formula & space group & theory & density of states within about 0.4 eV of the Fermi energy [states/eV per atom] & isotropic shear modulus μ (Hill approximation) [GPa] & Hill-averaged Young's modulus [GPa] & c$_{11}$ [GPa] & c$_{12}$ [GPa] & c$_{13}$ [GPa] \\
\hline
hexagonal Mg$_2$Ni$_3$As & P6$_3$/mmc & PBEsol & 0.512 & 73.93 & 187.0 & 232.5 & 78.53 & 73.67 \\